Simulation summary

Crystal & Case & Theory & Remark & Lowest principal value of the saddle's elastic dipole less the ground state's orientation average (positive if it expands the crystal) [eV] & Middle principal value of the saddle's elastic dipole less the ground state's orientation average (positive if it expands the crystal) [eV] & Highest principal value of the saddle's elastic dipole less the ground state's orientation average (positive if it expands the crystal) [eV] \\
\hline
sapphire (Al$_{2}$O$_{3}$) & migration of the Si interstitial, path: the lowest for long-range travel within one plane, charge 0 & r2SCAN meta-GGA & not checked against measurements & -34.4 & 0.8 & 15.4 \\